Calculated properties

Formula; Case; Method; Remark; Shortest bond from adsorbate Mo to surface Mo [Å]; Shortest F–Mo bond length between adsorbate and surface [Å]; r_max(Mo–F), adsorbate-internal bonds [Å]
MoF2 adsorbed on Mo(110) precovered with 10.7 C per nm²; 1.12 nm² cell; rev-vdW-DF2; "the surface itself rearranges; the layer rearranges into a higher form than its reference, and a lower one may exist; the layer has a lower arrangement that the search missed; may include a further rebuilding of the surface"; 2.64; 2.02; 2.35